First-principles data

We ran optB88-vdW//rev-vdW-DF2 on *HCO → *CO + *H over Ru(10-15) (remark: the same calculation in rev-vdW-DF2 missed its lab check) and found that its activation energy from the adsorbed reactant is 0.08 eV.